Calculated properties

* RuO on the (0001) surface of ruthenium precovered with 5.9 nitrogen atoms per nm², 1.02 nm² of surface per periodic cell: rev-vdW-DF2 (remark: this method missed its lab check on clean surfaces) formation energy (reference species: Ru(s), H$_{2}$O(g), H$_{2}$(g)) 1.37 eV, E$_{ads}$ − E$_{ads}$(clean surface), positive if weaker 0.15 eV
* gas-phase dissociative electron attachment e⁻ + SiMe3F → SiMe2F + CH3⁻: PBE0-D3(BJ)//ωB97X-D3(BJ) (remark: not checked against measurements) thermochemical onset at 0 K 3.97 eV
* monoclinic hafnia [P2$_{1}$/c], Zr interstitial migration, path: the lowest for long-range travel along one line, charge +2: PBEsol (remark: not checked against measurements) migration energy 2.23 eV
* silicon adatom on a (211)-oriented, Si-terminated surface of CuAl$_{2}$-structure Ta$_{2}$Si, unreconstructed surface: PBEsol (remark: the same calculation in r2SCAN missed its lab check on pure metals' adatoms; another, rearranged cut of this plane is lower; this ideal face wouldn't be stable in equilibrium) migration barrier parallel to [$\bar{1}$11] 1.18 eV, hopping barrier across [$\bar{1}$11] 1.92 eV
* amorphous In-Ga-Zn oxide (In:Ga:Zn = 10:1:1), O atom (bonded to 4 In; 3.79 Å from the defect) at an O vacancy holding two H (charge 0; as two H on metals; the missing O was bonded to 3 In and 1 Zn; nearest metals In at 2.1 Å, In at 2.2 Å, Zn at 2.3 Å, In at 3.1 Å and In at 3.2 Å): LAK on r²SCAN geometries (remark: such values missed their lab check; a learned potential made the glass) ¹⁷O NMR quadrupolar coupling parameter C_Q 3.16 MHz
* elementary step Al(CH$_{3}$)$_{2}$Cl* + CuI* → Al(CH$_{3}$)$_{2}$ClI* + Cu* on Al-terminated θ-CuAl$_{2}$(001): rev-vdW-DF2 (remark: this method puts whole depositions too far uphill; the surface itself rearranges) ΔE of reaction with adsorbates at infinite separation 0.35 eV
* amorphous In-Ga-Zn oxide (In:Ga:Zn = 1:4:1), O atom (bonded to 2 In, 1 Ga and 1 Zn; 3.56 Å from the defect) at an O vacancy (charge 0; the missing O was bonded to 1 In and 2 Ga; nearest metals Ga at 1.3 Å, Ga at 1.6 Å, In at 2.2 Å, In at 3.4 Å and Ga at 3.4 Å): HSE06 on r²SCAN geometries (remark: such values missed their lab check; a learned potential made the glass) ¹⁷O NMR quadrupolar coupling parameter C_Q -3.31 MHz
* amorphous SiCN:H with a hydrogen content of 21 at.% (simulation cell Si$_{46}$N$_{32}$C$_{26}$H$_{28}$), one HCl molecule: transition-state theory on r²SCAN+rVV10 (remark: not checked against measurements; the glass is a bond-switching model; may hold only below about 10^2 Pa; for the intact gas, which may also react with the glass; may be too low, as a cell with no path isn't counted; uncertain by an order of magnitude or more; a real film may be far more permeable) log10 of the permeability in mol/(m s Pa) (dilute gas, 25 °C, median from one cell) -30.0